Simulation summary

Compound; Symmetry; Case; Theory; Remark; Result
ZnNi₃; No. 139; -; optB88-vdW; -; magnetic moment 0.24 μB per atom
NaScAsH; P63mc; -; LDA (VWN); -; calculated smallest direct gap 0.955 eV
Ir₃Sn₄; No. 166; -; MACE-MPA-0 (machine-learned potential); -; "shear modulus (Hill average) 41.57 GPa; Young's modulus (Hill average) 114.1 GPa; elastic constant C11 177.7 GPa; elastic constant C12 129.2 GPa; elastic constant C13 122.8 GPa; elastic constant C33 250.1 GPa"
C₄H₆Cl₁₀Si₄; No. 2; -; DD-RSH-CAM; -; calculated smallest direct gap 8.684 eV
Mg3Hg4Se7; R3m; R3m order with 29% unlike pairs; HSE06; -; "density 6.020 g/cm³; mean distance to the nearest neighbour 2.619 Å; lattice constant a 4.311 Å; lattice constant c 73.43 Å"
ZrNb2Si2C5; P3m1; P3m1 order with 40% unlike pairs; BEEF-vdW; doubtful: it includes the strain energy of another functional's geometry; energy relative to the P3m1 order with 20% unlike pairs 50.56 meV/atom
C₁₂H₁₁Cl₃CoN₆; No. 2; -; rVV10; -; largest spin moment on one atom 2.348 μB
C₁₀H₁₀Cl₂N₂Pd; No. 12; -; HSE06; -; calculated smallest direct gap 3.944 eV
U₂NiZnSn₂; No. 187; -; r2SCAN+SOC; -; magnetic moment 0.94 μB per atom
WMo₁₅; No. 221; -; PBEsol; -; density of states within about 0.4 eV of the Fermi level 0.642 states/eV per atom
Au2CuGa; P4/mmm; -; PET-OMat-S (machine-learned potential); -; formation energy -0.11 eV per atom
TiMo₂SiN₂; No. 99; -; AM05; -; density of states within about 0.2 eV of the Fermi level 0.894 states/eV per atom
Hf₂Fe₂Ir₄CoNi₃Ga₄; No. 42; -; mBEEF; -; "density of states within about 0.4 eV of the Fermi level 0.492 states/eV per atom; spin polarisation near the Fermi level 0.72 %; largest spin moment on one atom 2.994 μB"
HgHO; No. 12; -; vdW-DF2; -; volume 19.0 Å³ per atom
CsYCdCl₆; No. 149; -; r2SCAN0; -; calculated smallest direct gap 6.695 eV
Ca₃TaO₆; No. 12; (100) in-plane biaxial strain of +4.5%, no out-of-plane cell relaxation; MS-PBEl; -; density of states within about 0.2 eV of the Fermi level 0.862 states/eV per atom